BaTeF<sub>6</sub> (C2/m, No. 12) by r2SCAN → Debye temperature from elastic constants 198.7 K
Pb<sub>3</sub>Sc<sub>4</sub>O<sub>9</sub> (R-3, No. 148) by PBEsol → Debye temperature from elastic constants 387.4 K
PbHg<sub>2</sub>MgTe<sub>2</sub>S<sub>2</sub> (C2, No. 5) by PBEsol → Debye temperature from elastic constants 122.5 K
W2TaAl3 (Cmmm) by PBEsol → Debye temperature from elastic constants 373.6 K
As2Li2RbSc (P-3m1) by PBEsol → Debye temperature from elastic constants 301.3 K
YTl<sub>2</sub>BiS<sub>4</sub> (P2/m, No. 10) by PBEsol → Debye temperature from elastic constants 222.4 K
ordered Cd<sub>0.5</sub>Hg<sub>0.25</sub>Zn<sub>0.25</sub>Te<sub>0.25</sub>Se<sub>0.5</sub>S<sub>0.25</sub> (Pm, No. 6) by BEEF-vdW → Debye temperature from elastic constants 175.6 K
Rb<sub>4</sub>HICl<sub>2</sub> (Cmmm, No. 65) by PBEsol → Debye temperature from elastic constants 151.3 K
Cd7ZnSe8 (P3m1) by PBEsol → Debye temperature from elastic constants 185.9 K
Hf<sub>2</sub>RuN<sub>3</sub> (Immm, No. 71) by PBEsol → Debye temperature from elastic constants 382.8 K
MgCdZnSe3 (P63mc) by PBEsol → Debye temperature from elastic constants 217.2 K
LaY2Ga (P4/mmm) by PBEsol → Debye temperature from elastic constants 243.5 K
PdAuIn (Imma, No. 74) by r2SCAN → Debye temperature from elastic constants 229.8 K
ordered In<sub>0.4</sub>Al<sub>0.6</sub>As<sub>0.6</sub>Sb<sub>0.4</sub> (Imm2, No. 44) by PET-OMat-S (machine-learned potential) → Debye temperature from elastic constants 265.0 K
ScPt<sub>2</sub>Zn (I4/mmm, No. 139) by PBEsol → Debye temperature from elastic constants 306.6 K
ordered Y<sub>2</sub>Sc<sub>0.5</sub>Al<sub>0.5</sub>N<sub>3</sub> (C2/m, No. 12) by PBEsol → Debye temperature from elastic constants 640.7 K